First-principles data

crystal & symmetry & method & remark & energy of mixing from Bi3Fe3S8 and Bi3Ni3S8 in the R-3m structure [meV/atom] \\
\hline
NiFe$_2$Bi$_3$S$_8$ & R3m & PW91 & doubtful: it includes the strain energy of another functional's geometry & -14.71 \\